Calculated properties

compound & symmetry & method & m_e* [m0] \\
\hline
F2Rb5S4Ta & Amm2 & r2SCAN+rVV10 & 2.30 \\
sodium oxide NaO3 & Imm2 & r2SCAN & 14.00 \\
hexagonal Gd2O2S & P-3m1 & r2SCAN & 1.10 \\
beta-O5PV & - & r2SCAN & 5.80 \\
KLiOsBr6 & P-31c & r2SCAN+rVV10 & 8.40 \\
C2Li2O4 & P21/c & r2SCAN & 3.60 \\
silver cadmium oxide Ag2CdO4 & I41/a & r2SCAN & 2.10 \\
C13H11N3O3 & Pc & r2SCAN+rVV10 & 2.40 \\
CuPd3O8 & C2/m & r2SCAN+rVV10 & 3.10 \\
potassium holmium yttrium telluride K2HoYTe4 & P2/m & r2SCAN+rVV10 & 0.51 \\
HgMn(SCN)4 & I-4 & r2SCAN & 3.00 \\
sodium lead uranium sulfide Na2PbUS4 & P2/m & r2SCAN & 4.90 \\
Li2PbUBr8 & P-1 & r2SCAN+U & 30.00 \\
C12H15Cl2CoN4O & P-1 & r2SCAN+rVV10 & 7.50 \\
AgS2Sb & Fdd2 & r2SCAN & 0.43 \\
chalcopyrite CuGaSe2 & - & r2SCAN & 0.09 \\